Simulation summary

γ′-trinickel aluminide [#221], -0.8% biaxial strain in the (001) plane; EAM (force field); volume: 11 Å³/atom